PET-OMat-S (machine-learned potential) run on Al5Ir4Rh in P4/mmm finished: frequency of the lowest Γ-point optical mode (negative values denote imaginary frequencies) = 62.02 cm^-1
WC run on HgPbSe4Sn2 in Cccm finished: density of states within about 0.4 eV of the Fermi energy = 0.250 states/eV per atom
r2SCAN meta-GGA run on Ag3Cu7 in R-3m, Mn at the Cu position (Mn_Cu) (site 1 of 4), 4.76% Mn finished: cell length a = 2.696 Å, c = 64.34 Å, average bond length at the dopant site (12 nearest neighbors) = 2.634 Å, relative variation of the volume per atom = 0.826 %
DFT (PBEsol) run on Mo3Ta13 in Amm2, neutral interstitial He (He_i), 32-atom cell finished: density of states within about 0.4 eV of the Fermi energy = 1.010 states/eV per atom
MACE-MPA-0 (machine-learned potential) run on Mg2ScZn in I4/mmm finished: bulk elastic modulus = 48 GPa
HSE06 hybrid DFT run on Ir2O6Y in P-31m (remark: not the ground state; doubtful: it includes the strain energy of another functional's geometry) finished: ΔEf = -1.48 eV atom⁻¹
SG4 run on MoRhTi3W in I4/mmm finished: volume per atom = 15.1 Å³/atom
HSE06 hybrid DFT run on In7P6Sb in Cm, Pb at the In position (Pb_In) (site 5 of 7), 1 in 21 finished: ΔE_sub = 1.48 eV
MGGAC run on NiRu2Sc3Sn3, film with its surfaces parallel to the (10-10) planes, about 13 Å thick (on the ordered crystal's own axes), with Hf for the outermost Sc finished: computed band-gap energy = 0.00 eV
DFT (PBEsol) run on (0001) Br6Na3Sc surface in P-31c, 19.4 Å film finished: γ_surf = 0.07 J m-2
GAM run on (110) AgCaLaY surface in P4mm, 7.7 Å film finished: work function Φ = 2.81 eV
HSE06 hybrid DFT run on FrNa2Bi in Pmmn, (010) surface, 7.6 Å film finished: computed band-gap energy = 0.54 eV
vdW-DF-cx run on F6GaRu in R-3, neutral Ga-on-Ru antisite defect (Ga_Ru), 32-atom cell finished: total spin moment ms of the cell = 3 Bohr magnetons, maximum local spin moment = 0.820 Bohr magnetons
r2SCAN meta-GGA run on (11-20) AgPd surface in P-6m2, 4.2 Å film finished: γ_surf = 1.45 J m-2
HSE06 hybrid DFT run on Pd5Sn2 in C2/c, In substituting for Sn, 1 in 8 finished: ΔE_sub = 0.18 eV
HSE06 hybrid DFT run on ScVSb in Pnma, (001) surface, 12.6 Å film (remark: doubtful: it includes the strain energy of another functional's geometry) finished: γ_surf = 1.71 J m-2
r2SCAN+rVV10 run on TlIn4I5 in Immm, neutral In interstitial, 30-atom cell, from the pure elements (remark: doubtful: the cells may differ in a second way, such as a distortion that only some of them made, so their differences needn't come from the stated change) finished: formation enthalpy = 0.84 eV
DFT-LDA run on CaIn8Ir2Sr in Pmm2 finished: ΔEf = -0.41 eV atom⁻¹
HSE03 run on AlCl6Sc in R3 (remark: doubtful: it includes the strain energy of another functional's geometry) finished: mixing energy relative to ScCl3 and AlCl3 in the R-3 structure = 10.37 meV/atom
PET-MAD-S 1.6 (machine-learned potential) run on Mo2Re2S5Te3 in Pm (remark: doubtful: it includes the strain energy of another functional's geometry) finished: ΔEf = -0.43 eV atom⁻¹
r2SCAN meta-GGA run on CoNi, film with its surfaces parallel to the (001) planes, about 8 Å thick ({10-11} on the underlying hexagonal axes) finished: net magnetization = 1.28 μB/atom
r2SCAN meta-GGA run on CoIr2Ru in I-4m2, Pt at the Ru position (Pt_Ru), 20% Pt finished: cell length a = 3.738 Å, c = 7.538 Å, average bond length at the dopant site (12 nearest neighbors) = 2.679 Å, relative variation of the volume per atom = 0.664 %
DFT (PBEsol) run on Cu2Se3Si in Imm2, neutral Se vacancy (V_Se) (next to 3 Cu and 1 Si), 30-atom cell, from the pure elements finished: formation enthalpy = 2.06 eV
HLE17 run on perovskite O3TiY in Pnma, Sc at the Y position (Sc_Y), 1 in 8 finished: total spin moment ms of the cell = 8 Bohr magnetons, maximum local spin moment = 0.913 Bohr magnetons
r2SCAN meta-GGA run on BaFGaO4Sr2 in I4/mcm, P at the O position (P_O), 1 in 16 finished: total spin moment ms of the cell = 1 Bohr magnetons, maximum local spin moment = 0.369 Bohr magnetons
r2SCAN meta-GGA run on Pt2ScSi in Cmcm finished: volume per atom = 15.9 Å³/atom
HSE06 hybrid DFT run on (010) AgCsS3 surface in C2/c, 12.9 Å film finished: IP = 5.40 eV
SevenNet-l3i5 (machine-learned potential) run on Au3Ge4La2Mn in P-4m2, neutral Ge-on-Au antisite defect (Ge_Au) (4-fold site), 30-atom cell, from the pure elements finished: formation enthalpy = 1.01 eV
r2SCAN meta-GGA run on MgHf12In3 in P4/mmm, neutral In-on-Hf antisite (site 4 of 5), 32-atom cell finished: average displacement of first-nearest-neighbor atoms away from the defect site = 0.010 Å, displacement d_max of the most displaced host atom = 0.065 Å
MACE-MPA-0 (machine-learned potential) run on CCaO3-IIIb in P-1, neutral C vacancy (V_C) (site 2 of 2), 40-atom cell, from the pure elements finished: formation enthalpy = 6.59 eV
DFT-LDA run on CI2Y2 in R-3m, N at the C position (N_C), 1 in 7 (remark: doubtful: it includes the strain energy of another functional's geometry) finished: ΔE_sub = -3.27 eV
HSE06 hybrid DFT run on CdS5SeZn5 in R3, neutral S-on-Se antisite defect (S_Se), 48-atom cell finished: average displacement of first-nearest-neighbor atoms away from the defect site = -0.086 Å, displacement d_max of the most displaced host atom = 0.094 Å